{"formula": "α-Al2O3", "sg": "R-3c", "case": "hafnium-zirconium pair (HfAl–ZrAl), charge -1, spin 1/2, about C1 symmetry, nucleus: O with 2 Al at 1.74 to 1.82 Å, 1 Hf at 2.09 Å and 1 Zr at 2.11 Å, 2.11 Å from the atom with the most spin", "xc": "r2SCAN on HSE06 geometries", "remark": "in a test radical the isotropic part was over 25% off the all-electron value", "¹⁷O hyperfine coupling (Axx + Ayy + Azz)/3 [MHz]": -2.68, "uniaxial hyperfine constant b of the oxygen-17 nucleus (A∥ = a + 2b) [MHz]": -3.81}
{"formula": "C1 Ti1", "sg": "Fm-3m", "case": "cleavage fracture on (211) planes, cleavage plane bisecting an atomic layer, C and Ti terminations on the two sides", "xc": "r2SCAN+rVV10 on r2SCAN geometries", "remark": "not checked against measurements; may depend on the slab's thickness; r2SCAN probably overstates the clean faces' magnetism; the clean faces are a reconstruction, which may need heat to form", "relaxed cleavage energy (sum over both faces, 1×1 cell) [J m-2]": 7.07}
{"formula": "amorphous In-Zn-O with In:Zn = 1:5", "case": "H atom (of a hydroxyl; nearest O at 0.997 and 1.73 Å; its O has Zn at 1.99 Å (which has 4 O), Zn at 2.15 Å (4 O), Zn at 2.18 Å (5 O)) at interstitial H (charge +1; as a hydroxyl; nearest metals Zn at 2.2 Å, Zn at 2.4 Å, Zn at 2.6 Å, Zn at 2.7 Å and In at 2.8 Å)", "xc": "LAK on r2SCAN geometries", "remark": "such values missed their lab check, which had only other elements; a learned potential made the glass", "²H quadrupolar coupling constant (C_Q) [MHz]": 0.202, "EFG asymmetry parameter η": 0.04}
{"formula": "zincblende BN", "case": "substitutional vanadium impurity at the boron site, total magnetization (μB): 2 for q = 0, 3 for q = -1", "xc": "DD-r2SCAN", "acceptor ionization energy (0/-) [eV]": 5.88, "Ec − ε(0/-) [eV]": 0.80}
{"formula": "MeOH adsorbed on AlN(10-10), with one F on each top Al and one H on each top N", "case": "coverage 1.08 × 10¹⁴ cm⁻², molecular state", "xc": "r2SCAN+rVV10", "remark": "not checked against measurements", "adsorption energy E_ads (negative = exothermic) [eV]": -0.79}
{"formula": "Mo1 P1", "sg": "P-6m2", "case": "vanadium diffusing by the vacancy mechanism, Mo-site substitutional–vacancy pair, vacancy also on the Mo site", "xc": "DFT-r2SCAN", "QTAIM (Bader) net atomic charge of V at the saddle point [e]": 1.15, "V magnetic moment at the saddle point [μ_B]": 0.03, "relaxation volume at the saddle point [Å³]": 1.6, "d_min(V-P) at the TS [angstrom]": 2.39}
{"formula": "monoclinic HfO2", "sg": "P2_1/c", "case": "titanium-hydrogen pair (Ti_Hf–H_i), charge 0, C1 symmetry, local vibrational mode: the 2nd highest of 3, a bend or wag of H across its bond to O", "xc": "RPBE at r2SCAN's lattice", "harmonic wavenumber ν̃ [1/cm]": 914}
{"formula": "amorphous In-Ga-O with In:Ga = 1:5", "case": "O atom (neighbours Ga at 1.86 Å (which has 4 O), Ga at 1.91 Å (5 O), In at 2.14 Å (6 O); 3.73 Å from the defect) at an O vacancy (charge +2; the missing O was bonded to 1 In and 2 Ga; nearest metals Ga at 2.5 Å, In at 2.7 Å, In at 3.4 Å, Ga at 3.6 Å and Ga at 3.7 Å)", "xc": "DFT-r2SCAN", "remark": "not checked against measurements; a learned potential made the glass; includes a lasting rearrangement of the glass; without the cell's charged background, about 0.2 eV higher per unit of positive charge; with the core hole its sign may differ", "initial-state O 1s core-level shift (CLS) from the mean O binding energy in the defect-free film [eV]": -0.37, "O 1s BE shift (initial state only, same atom, defective minus pristine) [eV]": -0.60}
{"formula": "x = 1.5 composition of a-SiOₓ modeled by Si44O66", "case": "one He atom, at one cell's bottleneck, in a ring of 7 Si and 7 O atoms, centred 2.3 Å from the nearest atom of the undisturbed glass, closest contact He to O 2.42 Å", "xc": "rev-vdW-DF2 on r2SCAN+rVV10 geometries", "remark": "not checked against measurements; the glass is a bond-switching model", "bottleneck energy of the easiest permeation path through the glass, relative to the permeant in vacuum [eV]": 0.21, "diffusion energy barrier ΔE_diff (top of the easiest pathway through the glass, with the lowest-energy site as zero) [eV]": 0.26}
{"formula": "a-In–Ga–Zn–O with cation ratio In:Ga:Zn = 1:3:6", "case": "Ga atom (bonded to 4 O; 3.51 Å from the defect) at an O vacancy (charge +2; the missing O was bonded to 1 Ga and 3 Zn; nearest metals Zn at 2.0 Å, Zn at 2.5 Å, Zn at 2.8 Å, Zn at 2.8 Å and Ga at 3.0 Å)", "xc": "HSE06 on r2SCAN geometries", "remark": "such values missed their lab check; a learned potential made the glass; includes a lasting rearrangement of the glass; the sign means little, as η is near 1", "gallium-71 quadrupolar coupling C_Q [MHz]": -18.6}
{"formula": "solid Ga2(C12H27O4Si)2(Me)4 (C12H27O4Si has SMILES CC(C)(C)O[Si]([O-])(OC(C)(C)C)OC(C)(C)C)", "case": "molecular crystal, space group Pnn2, 2 formula units per primitive cell, hypothetical packing copied from the Al analogue", "xc": "rev-vdW-DF2", "average Ga-O bond distance [angstrom]": 2.004, "average Ga-C bond distance [angstrom]": 1.970, "shortest intermolecular C···H distance [angstrom]": 2.72, "shortest intermolecular H···H distance [angstrom]": 2.23, "shortest intermolecular C···C distance [angstrom]": 3.71}
{"formula": "near-interface As vacancy in Al2O3/In0.5Ga0.5As(110)", "case": "In0.5Ga0.5As side of interface 1 (upper (110) face, against Al2O3), 3.1 Å deep, coordinated by 2 Ga + 2 In", "xc": "DFT-r2SCAN", "remark": "one site in one model; includes a wider rearrangement of the stack; not converged with the cell's size; the same calculation in HSE06 missed its lab check", "ε(+1/0) − E_VBM, In0.5Ga0.5As [eV]": 0.03}